Simulation summary

Compound  Space group  System  Method  Remark  Length of the most stretched Ti–O bond at 0% tensile strain [Å]  Length of the most stretched Ti–O bond at 1% tensile strain [Å]  Length of the most stretched Ti–O bond at 2.5% tensile strain [Å]  Length of the most stretched Ti–O bond at 5% tensile strain [Å]  Length of the most stretched Ti–O bond at 7.5% tensile strain [Å]  Length of the most stretched Ti–O bond at 10% tensile strain [Å]
tetragonal BTO  P4mm, No. 99  tetragonal perovskite structure, in tension along [100], other stresses relaxed  DFT (r2SCAN)  in r2SCAN the structure is unstable, or nearly so, even before it's strained  1.993  2.011  2.040  2.088  2.137  2.187